At the HSE06-D3(BJ)//r²SCAN+rVV10 level, the reaction MoO2Cl2 → MoO2Cl* + Cl* (dissociative adsorption) on bare Ge(100)-p(2×2), buckled-dimer reconstruction (1.28 nm² surface cell) (remark: not checked against measurements) shows a binding energy before reaction (negative if bound) of -1.65 eV, a reaction energy from separated reactants to product of -2.08 eV and an energy of the product at the best site found, relative to the separated reactants of -2.31 eV.